DFT results

formula  system  method  remark  ¹¹⁵In hyperfine tensor average (Axx + Ayy + Azz)/3 [MHz]  ¹¹⁵In A-tensor principal value (smallest by absolute value) [MHz]  intermediate-magnitude principal value of the ¹¹⁵In hyperfine tensor [MHz]  principal ¹¹⁵In hyperfine coupling constant of greatest magnitude [MHz]
amorphous InGaZnO4 of low density (5.53 g/cm³)  In atom (neighbours O at 2.08, 2.09, 2.12, 2.16 and 2.18 Å; nearest metal Zn at 2.94 Å; 5.31 Å from the defect) at an O vacancy (charge +1; the missing O was bonded to 3 In and 1 Zn; nearest metals In at 1.9 Å, Zn at 2.2 Å, In at 2.5 Å, In at 2.8 Å and In at 2.9 Å)  HSE06 on r2SCAN geometries  not checked against measurements; a learned potential made the glass; this method's Ga and In couplings were 30 to 70% too small in two measured radicals; the isotropic part lacks core polarization; this form is never the stable one in HSE06  142  138  138  150